At the r2SCAN on HSE06 geometries level, a F_O-Li_Zn pair in IGZO in #10 (Ga and Zn ordered in rows, charge +2, spin 1, on the O site with 3 In and 1 Zn at a mean 2.12 Å, about C1 symmetry, nucleus: F with 1 Li at 2.04 Å and 3 In at 2.29 to 2.33 Å, part of the defect, 2.79 Å from the atom with the most spin) shows a local spin population from Voronoi analysis of 0.006 electrons. According to transition-state theory on r2SCAN+rVV10, the reaction Mo(CO)6 → Mo(CO)5* + CO on methylated amorphous SiO2 (a model of SiOCH), with 2.8 Si-CH3 and 1.4 OH per nm² (1.45 nm² cell, gas at 10 Pa) (remark: this method missed its lab check on sticking probabilities; one patch of a glass that a learned potential made; the slab may have a lower form) has an Arrhenius activation energy of the reaction from the adsorbed state at 250 °C of 1.37 eV, a log10 A (s⁻¹), reaction from the adsorbed state, 250 °C of 13.6, a log10 of the forward rate constant from the adsorbed state (s⁻¹) at 250 °C of 0.4, a log10(k_−1/s⁻¹) for the reverse step at 250 °C of 9.9 and a log10 of the reaction probability per impingement at T = 250 °C of -11.7. According to PBEsol (partly with r2SCAN force constants) + T-matrix and Boltzmann transport, the Ru_B defect in zinc-blende boron nitride (q = +1, defect density 1×10²⁰ cm⁻³, without phonon-carrier scattering) (remark: the same calculation in r2SCAN missed its lab check on dopants that give free carriers; the defect's scattering is probably a little low; from a small supercell, whose images affect the defect strongly) has a suppression of the phonon thermal conductivity at 300 K of 59 % and a defect-induced thermal resistivity at 300 K of 1.7 m K/kW. According to r2SCAN+rVV10//rev-vdW-DF2, Mo(110) with adsorbed Mo(PF2)2(PF3) (remark: the same calculation in rev-vdW-DF2 missed its lab check; a ligand is bound by another atom than usual; some starts fell apart, so it may be short-lived) has a formation energy referenced to solid Mo and gas-phase HF, PH3 and H2 of -8.19 eV.